DFT results

Formula & Case & Method & Remark & Result \\
\hline
α-AlF$_3$(01-12), 5c site & ligand transfer F* + AlCl(CH3)2 → Cl* + AlF(CH3)2, which hands Cl to a top Al atom (originally bonded to 5 F), A = 1.92 nm² per surface cell & rev-vdW-DF2//r2SCAN+rVV10 & not checked against measurements; the ligand ends on another atom & energy change from the most tightly bound state found to the separated products 2.55 eV \\
CH$_3$CH* → CH$_2$CH* + H* on the Si/Ti-terminated C54-TiSi$_2$(131) surface (lattice parameters a < b < c) & - & rev-vdW-DF2 & not checked against measurements & ΔE$_r$ (each adsorbed species calculated separately) 0.23 eV \\
bond scission of adsorbed CH$_2$OH that gives HCHO* and H* on iridium (100) & - & rev-vdW-DF2 & not checked against measurements & ΔE$_r$ (each adsorbed species calculated separately) -0.36 eV \\
diamond(100)-(2×1) with H on both atoms of every dimer, one each & etch step (*C)2(*CH)CH + I(g) → (*C)2(*CH)C• + HI(g) (I• taking H), A = 1.01 nm² per surface cell & rev-vdW-DF2//r2SCAN+rVV10 & not checked against measurements; without the halogen atom's spin-orbit coupling & net reaction energy including product desorption, relative to the separated reactants 1.19 eV \\
the reaction Rh(EtCp)(cod)* + O* → Rh(cyclo[CCH2CH2CHCHCH2CH2CH])(EtCp)* + OH* on Rh(100) & cod: 1,5-cyclooctadiene & RPBE//rev-vdW-DF2 & this method puts whole depositions too far uphill; an adsorbed state has a lower form, perhaps behind a barrier; an adsorbate's ring lies on the surface, and has nearly left its metal & ΔE$_r$ (each adsorbed species calculated separately) -1.02 eV \\
the reaction Al(acac)(CH3)2* → Al(CH3)2* + acac* on Cu(111) & acac: acetylacetonate & optB88-vdW//rev-vdW-DF2 & this method puts whole depositions too far uphill & ΔE$_r$ (each adsorbed species calculated separately) 1.61 eV \\
the reaction CH3NH2* → CH3* + NH2* on Al/Cu-terminated η2-CuAl(001) (axes b < c < a) & - & optB88-vdW//rev-vdW-DF2 & not checked against measurements & ΔE$_r$ (each adsorbed species calculated separately) -1.09 eV \\
amorphous Ta$_2$O$_5$ surface bearing 4.7 OH groups per nm² & reaction O-H* + O-TiCl3* → (O)2TiCl2* + HCl (later ligand exchange; following O-H* + TiCl4 → O-TiCl3* + HCl; the grafted Ti is bonded to two O and one OH of the surface), lateral cell area of 1.27 nm² & ωB97M-V//r2SCAN+rVV10 & not checked against measurements; may be largely strain; one patch of a glass that a learned potential made & energy of reaction to the separated products 0.59 eV; ΔE$_r$ to the adsorbed product state, prior to desorption 0.34 eV; E$_{des}$ of the gaseous product 0.25 eV \\
CH$_3$OH* dissociation to CH$_2$OH* and H* on the Ru(0001) surface at a Cp precoverage of 1.3 nm⁻² & lateral cell area: 1.59 nm² & rev-vdW-DF2 & not checked against measurements & ΔE$_r$ (each adsorbed species calculated separately) -0.27 eV \\
H$_2$O* + Cl* → HCl* + OH* step on Al-terminated ZrAl$_3$(110) with the D0₂₃ structure & - & optB88-vdW//rev-vdW-DF2 & not checked against measurements & ΔE$_r$ (each adsorbed species calculated separately) 0.44 eV \\
the reaction RuH2(PF3)* → RuH(PF3)* + H* on Al/Ru-terminated RuAl(110) & - & r2SCAN+rVV10//rev-vdW-DF2 & this method puts whole depositions too far uphill; a ligand is bound by another atom than usual; the slab's lower magnetic state isn't used & ΔE$_r$ (each adsorbed species calculated separately) -0.43 eV \\
the reaction Pt(CH2CHCH2)2* + O* → Pt(CH2CHCH2)* + CH2CH(CH2)O* on Pt(111) & - & RPBE//rev-vdW-DF2 & this method puts whole depositions too far uphill & ΔE$_r$ (each adsorbed species calculated separately) -0.14 eV \\
NH$_2$* + O* → NH* + OH* on the Si-terminated (021) surface of ZrSi$_2$, indexed with axes c < a < b & - & r2SCAN+rVV10//rev-vdW-DF2 & not checked against measurements & ΔE$_r$ (each adsorbed species calculated separately) 0.52 eV \\
clean wurtzite ZnO(10-10) surface & etch step *OH + *OH → *O + H2O(g) (H2O forming from OH and a neighbouring OH; once the site has reacted with 2 HBr), 1.34 nm² slab model & rev-vdW-DF2//r2SCAN+rVV10 & not checked against measurements; the initial surface may have a lower form & reaction energy for infinitely separated products 2.02 eV; energy change to the adsorbed products prior to desorption 1.13 eV \\
the reaction SiCl2F* → SiClF* + Cl* on Si-terminated HfSi(210) (axes b < c < a) & - & RPBE//rev-vdW-DF2 & not checked against measurements & ΔE$_r$ (each adsorbed species calculated separately) -0.20 eV \\
borophosphosilicate glass with three B and two P to 14 Si (modelled as Si28B6P4O75) & reaction P=O + HCl → P(Cl)-OH of one molecule with one P=O bond, at one 1.45 Å bond picked for a low transition state and for a low product, with the attacked P bonded to 4 O, and the double bond's O to 1 P & r2SCAN on r2SCAN+rVV10 geometries & the same calculation in r2SCAN+rVV10 missed its lab check on reaction energies; the glass is a bond-switching model & reaction energy ΔE referenced to the isolated molecule and the bare glass, negative if favorable 0.54 eV \\
amorphous Si3N4 with 4.3 NH2 and 4.3 NH per nm² & etch step (*N)2(*NH)SiF + HCl(g) → (*N)(*NH)SiClF + *NH (HCl breaking the Si-N back bond (to *N)), at the Si that starts bonded to F at 1.61, N at 1.70, N at 1.78 and N at 1.82 Å, whose 1.78 Å bond breaks, 1.16 nm² cell & HSE06-D3(BJ)//r2SCAN+rVV10 & not checked against measurements; one patch of a glass that a learned potential made; one site of one small amorphous model; the surface is metastable, as it has a lower form & reaction energy ΔE at the best site identified (product minus isolated reactants) -1.57 eV \\
otherwise bare Si(001)-2×1 surface with rebonded SB-type steps & reaction Cl* + H* → HCl(g) (recombinative desorption) at the two atoms of the upper terrace's last dimer (Si-Cl and Ge-H), lateral cell area of 4.73 nm² & r2SCAN+rVV10 & not checked against measurements; a bare dimer is flat rather than buckled in some state; a structure isn't fully relaxed; other bonds change too; the steps were kept buckled, though a level form with spins is lower in some methods & energy of reaction to the separated products 2.39 eV \\
Al(C$_2$H$_5$)F$_2$(ads) → AlF$_2$(ads) + C$_2$H$_5$(ads) on Ni$_2$Al$_3$(10-11) with Al termination & - & rev-vdW-DF2 & this method puts whole depositions too far uphill & ΔE$_r$ (each adsorbed species calculated separately) 0.27 eV \\
the reaction AlH2(dmap)* → AlH(dmap)* + H* on Al/Cu-terminated θ-CuAl2(101) & dmap: 1-dimethylamino-2-propoxide & r2SCAN+rVV10//rev-vdW-DF2 & this method puts whole depositions too far uphill; a bond is so stretched that an adsorbate may be little more than its pieces & ΔE$_r$ (each adsorbed species calculated separately) -0.36 eV \\
amorphous InGaZnO4 & reaction Ga-O + CH3OH → Ga-OCH3 + H-O of one molecule with one Ga-O bond, lowest found in a search over such bonds & r2SCAN+rVV10 & this method missed its lab check on reaction energies; a learned potential made the glass; the search is unsure in glasses with a metal & reaction energy ΔE referenced to the isolated molecule and the bare glass, negative if favorable -0.08 eV \\
Hf(HBr)(NH$_2$)Br$_2$* formation from Hf(NH$_3$)Br$_3$* on Hf/N-terminated HfN(100) & - & optB88-vdW//rev-vdW-DF2 & this method puts whole depositions too far uphill; a structure isn't fully relaxed; a bond is so stretched that an adsorbate may be little more than its pieces & ΔE$_r$ (each adsorbed species calculated separately) 1.10 eV \\
adsorbate-free β-Mo$_2$N(001) & etch step *NH2 + *NH → *N + NH3(g) (NH3 forming from NH2 and a neighbouring NH; once the site has reacted with 3 HBr), A = 1.44 nm² per surface cell & r2SCAN+rVV10 & not checked against measurements; its electronic state is in doubt; other bonds change too; r2SCAN+rVV10's magnetism here may be an artefact; the initial surface may have a lower form; the surface is metastable, as it has a lower form & E$_{rxn}$ to the isolated products 1.50 eV; reaction energy with the products still adsorbed 0.32 eV \\
non-crystalline GeS$_2$ & reaction S-S + NH3 → S-NH2 + H-S of one molecule with one S-S bond, at a representative 2.02 Å bond whose attacked S binds 1 S and 1 Ge and whose leaving S binds 1 S and 1 Ge at 105° to the bond & PBE0-D3(BJ) on r2SCAN+rVV10 geometries & the same calculation in r2SCAN+rVV10 missed its lab check on reaction energies; a learned potential made the glass & reaction energy ΔE referenced to the isolated molecule and the bare glass, negative if favorable 0.33 eV \\